Formula & Space group & Method & Result \\
\hline
Mn7Fe16O32 & P-1 & r2SCAN+U & largest atomic moment 4.13 μB; magnetisation 1.01 T; lead of parallel spins over the best other order -200 meV per magnetic atom \\
CaZn$_3$Fe$_8$O$_{16}$ & I-42d & r2SCAN+U & largest atomic moment 3.99 μB; magnetisation 0.00 T; lead of parallel spins over the best other order -12 meV per magnetic atom \\
YFeIr & P4$_1$22 & r²SCAN & largest atomic moment 2.91 μB; magnetisation 0.59 T; size of the spin polarisation at Fermi level 20 %; lead of parallel spins over the best other order 14.4 meV per magnetic atom \\
MnCl2 & Pnnm & r2SCAN+rVV10 & largest atomic moment 4.40 μB; magnetisation 0.00 T; lead of parallel spins over the best other order -56.9 meV per magnetic atom \\
CuMnCrO$_4$ & Imma & r2SCAN+rVV10 & largest atomic moment 2.66 μB; magnetisation 0.00 T; lead of parallel spins over the best other order -8 meV per magnetic atom \\
Sc$_3$Mn$_2$Si$_3$ & Cmcm & r²SCAN & largest atomic moment 3.13 μB; magnetisation 0.00 T; size of the spin polarisation at Fermi level 0.00 %; lead of parallel spins over the best other order -59 meV per magnetic atom \\
TiMn$_2$Rh & Fm-3m & r²SCAN & largest atomic moment 3.43 μB; magnetisation 1.19 T; size of the spin polarisation at Fermi level 54 %; lead of parallel spins over the best other order 53 meV per magnetic atom \\
Ni$_2$IrO$_5$ & P-1 & r2SCAN+U & largest atomic moment 1.55 μB; magnetisation 0.32 T; size of the spin polarisation at Fermi level 14 %; lead of parallel spins over the best other order 9 meV per magnetic atom \\